{"formula": "the reaction SiH4* → SiH3* + H* on Si-terminated NiSi2(111) precovered with 1.7 PF3 per nm²", "case": "1.15 nm² cell", "xc": "harmonic transition-state theory on RPBE//rev-vdW-DF2", "remark": "the reactant is unbound in this method, so this means little", "log10 of the forward rate constant in s⁻¹ (200 °C)": 2.9, "log10 of the forward rate constant in s⁻¹ (300 °C)": 4.4, "log10 of the forward rate constant in s⁻¹ (400 °C)": 5.4}
{"formula": "AlN (P63mc) with C on 2.78% of the Al sites (1.3×10²¹ cm⁻³)", "case": "periodic array of neutral dopants, at the undoped r2SCAN lattice, site symmetry m, no spin-orbit coupling", "xc": "HSE06 on r2SCAN geometries", "remark": "not checked against measurements", "calculated band gap of the undoped host [eV]": 5.582, "calculated gap between the doped cell's filled and empty bands (at the sampled k-points) [eV]": 2.435}
{"formula": "amorphous SiO2 with 4.1 OH per nm²", "case": "Sn atom (in Cl2Sn; bonded to 2 Cl, and to 2 O of the surface) of the adsorbed product of the step O-H* + O-SnCl3* → (O)2SnCl2* + HCl (earlier: SnCl4 binds at O-H and loses Cl as HCl), coverage 0.69 per nm²", "xc": "r2SCAN on r2SCAN+rVV10 geometries", "remark": "one small patch, and a learned potential made the glass; the surface is metastable, as it has a lower form; the product may have lower forms", "Bader charge of Sn (ground state) [e]": 2.27, "Bader charge of Sn (with the core hole, counting its charge) [e]": 2.52, "adsorbate's gain of Bader electrons with the core hole (which overstates the charge transfer)": 0.32}
{"formula": "bond scission of adsorbed N(CH3)2 that gives CH3NCH2* and H* on platinum (111)", "xc": "RPBE//rev-vdW-DF2", "activation barrier from the adsorbed reactant [eV]": 0.36}
{"formula": "wurtzite Al0.67Sc0.33N(0001) thin-film capacitor with its top and bottom Pt(111) electrodes shorted together", "case": "N = 8 cation planes, ordered alloy, minority cation in zigzag chains, fcc Pt strained to the film, abrupt monodomain model, Ti monolayer substituted for the interfacial electrode plane at the top, polarization directed at the top interface", "xc": "RPBE on r2SCAN+rVV10 geometries", "remark": "not checked against measurements; an electrode reconstructed", "shift of the top interface's electron barrier from the unmodified interface's [eV]": -1.27}
{"formula": "monoclinic zirconia", "case": "complex of a Ti dopant on a Zr site and a Ge dopant on a Zr site (TiZr–GeZr), charge +1, spin 1/2, about C1 symmetry, nucleus: Zr with 7 O at 2.02 to 2.32 Å, 2.23 Å from the atom with the most spin", "xc": "PBEsol on HSE06 geometries", "remark": "a lower, rearranged state exists; the isotropic part is numerically unsure by about 3 MHz; the isotropic part lacks core polarization", "isotropic ⁹¹Zr hyperfine coupling a [MHz]": 5.62}
{"formula": "o-hafnium oxide", "sg": "Pca21, orthorhombic", "case": "complex of a Ti dopant on a Hf site and a F dopant on an O site (TiHf–FO), charge +2, spin 1/2, on the O site with 3 Hf at a mean 2.10 Å, about C1 symmetry, nucleus: O with 1 Ti at 1.88 Å and 2 Hf at 2.26 to 2.51 Å, 2.23 Å from the atom with the most spin", "xc": "r2SCAN on HSE06 geometries", "remark": "the electron may be partly the host's own", "quadrupole coupling eQVzz/h of ¹⁷O [MHz]": -5.19, "net spin on the atom (in its Voronoi cell) [electrons]": 0.383}
{"formula": "HfZrO4 (HZO)", "sg": "Pc, monoclinic", "case": "complex of a F dopant on an O site and an Al dopant on a Zr site (FO–AlZr), polar orthorhombic phase, Hf and Zr in alternate (001) planes, charge -1, spin 1/2, on the O site with 1 Hf and 2 Zr at a mean 2.11 Å, about C1 symmetry, nucleus: O with 2 Zr at 2.11 to 2.31 Å and 2 Hf at 2.13 to 2.18 Å, 2.31 Å from the atom with the most spin", "xc": "r2SCAN on HSE06 geometries", "remark": "in a test radical the isotropic part was over 25% off the all-electron value", "isotropic ¹⁷O hyperfine coupling a [MHz]": -13.7, "axial ¹⁷O hyperfine coupling b (A∥ = a + 2b) [MHz]": -6.33}
{"formula": "zinc-blende GeSi", "sg": "F-43m, cubic", "case": "interstitial Cr atom (Cr_i), modeled as ordered, net defect charge +1 e, N↑ − N↓ = 5, scattering by free carriers omitted", "xc": "PBEsol (partly with r2SCAN force constants) + T-matrix and Boltzmann transport", "remark": "the same calculation in r2SCAN missed its lab check on dopants that give free carriers; leaves out scattering by the defect's spin or reorientation; the real, disordered material conducts heat much less well", "threshold defect concentration (lowering the lattice thermal conductivity at 300 K by 10%) [cm⁻³]": 5.9e+18, "threshold defect concentration (lowering the lattice thermal conductivity at 300 K by 50%) [cm⁻³]": 1e+20}
{"formula": "diamond cubic silicon", "case": "complex of an interstitial Cl atom and a substitutional Sn impurity (Cl_i–Sn_Si), N↑ − N↓ equivalent to 0 μB at q = +1 and 1 μB at q = 0", "xc": "DD-r2SCAN", "remark": "the pair isn't bound at some charges; such values missed their lab check", "relaxation energy (charge +1, from the geometry of charge 0) [eV]": 0.14, "Huang Rhys factor (charge +1, from the geometry of charge 0)": 5.7, "effective phonon energy (charge +1, along the +1/0 configuration coordinate) [meV]": 24, "effective phonon energy (charge 0, along the +1/0 configuration coordinate) [meV]": 13, "emission width at 0 K (hole capture at charge 0) [eV]": 0.17}
{"formula": "bare Mo(110)", "case": "band of the antisymmetric N-C stretch of CH3 bonded to N (mixed with the rock of CH3 bonded to N; one mode per cell) at the reacting site before the step NMe2* → MeN=CH2* + H* (earlier: NMe2 is adsorbed alone), 1.1 nm² cell", "xc": "rev-vdW-DF2", "remark": "such values missed their lab check in r2SCAN+rVV10", "harmonic wavenumber [cm-1]": 1078}
{"formula": "borosilicate glass (BSG) with 4 B atoms per 15 Si atoms (Si30B8O72 cell)", "case": "one H2O molecule", "xc": "r2SCAN+rVV10", "remark": "not checked against measurements; the glass is a bond-switching model", "solution energy at the lowest site (from the free gas, negative if bound, median over 5 cells) [eV]": -0.59, "solution energy at the lowest site with zero-point energy (from the free gas, negative if bound, median over 5 cells) [eV]": -0.45}
{"formula": "α-gallium nitride", "case": "interstitial Au atom (Au_i), charge 0, spin 1/2, about C1 symmetry, nucleus: N with 4 Ga at 1.90 to 1.96 Å, 1.9 Å from the atom with the most spin", "xc": "PBEsol on HSE06 geometries", "isotropic ¹⁴N hyperfine coupling a [MHz]": 27.5, "axial ¹⁴N hyperfine coupling b (A∥ = a + 2b) [MHz]": 3.26, "quadrupole coupling eQVzz/h of ¹⁴N [MHz]": -1.15, "net spin on the atom (in its Voronoi cell) [electrons]": 0.071}
{"formula": "the reaction Ir(cyclo[CCHCHCHCH])(cod)* → Ir(cod)* + cyclo[CCHCHCHCH]* on Ir(100)", "case": "cod: 1,5-cyclooctadiene", "xc": "harmonic transition-state theory on optB88-vdW//rev-vdW-DF2", "remark": "the same calculation in rev-vdW-DF2 missed its lab check on barriers; an adsorbate's ring lies on the surface, and has nearly left its metal; only an estimate, as no saddle converged", "log10 of the forward rate constant in s⁻¹ (200 °C)": 9.7, "log10 of the forward rate constant in s⁻¹ (300 °C)": 10.2, "log10 of the forward rate constant in s⁻¹ (400 °C)": 10.6}
{"formula": "one niobium atom on an unsupported, defect-free monolayer of 1T-SnS2", "xc": "rev-vdW-DF2 on r2SCAN+rVV10 geometries", "remark": "the same calculation in r2SCAN+rVV10 missed its lab check; may not be converged; a lower state that displaces an atom of the sheet isn't counted", "binding energy (at its deepest site, against the free atom, positive if bound) [eV]": 6.30}
{"formula": "CHCHNH2 adsorbed on the Co/Si-terminated CoSi2(110) surface", "xc": "rev-vdW-DF2", "net Bader charge on the adsorbate [e]": -1.02, "work function change on adsorption (one adsorbate per 1.21 nm²) [eV]": -0.83, "highest harmonic wavenumber of the adsorbate [cm-1]": 3306}